The reaction C3H7O* → C3H7* + O* at a full inhibitor layer of isopropanol (bound by iPrOH → C3H7O* + ½ H2; 3.4 per nm²) on bare Cu(111) (1.48 nm² cell) was studied in r²SCAN+rVV10, where its O–C separation at the saddle point for the bond that breaks equals 2.21 Å and its lower bound on ν_imag of the transition state equals 340 cm-1.